Simulation summary

Calculations on the band of the Si-H stretch of SiH bonded to three Si (2 modes per cell) at the reacting site after the step SiH3Cl(g) → SiH3* + Cl* (at two bonded surface atoms (bare Si and bare Si)) on otherwise H-terminated Si(110) (computational cell 1.3 nm² in area) with r²SCAN+rVV10 (remark: the product may have lower forms) yield a mean internuclear distance r of the bonds taking part in the stretch of 1.491 Å and a Cartesian interatomic force constant along the bond of 16.1 eV/Å².
Calculations on the band of the O-H stretch of OH bonded to Si (2 modes per cell) at the reacting site after the step O-H* + O-HfCl3* → (O)2HfCl2* + HCl (earlier: HfCl4 binds at O-H and loses Cl as HCl) on amorphous SiO$_2$ with a surface OH density of 4.1 nm⁻² (computational cell 1.5 nm² in area) with rev-vdW-DF2 (remark: one small patch, and a learned potential made the glass; the product may have lower forms) yield a mean internuclear distance r of the bonds taking part in the stretch of 0.972 Å.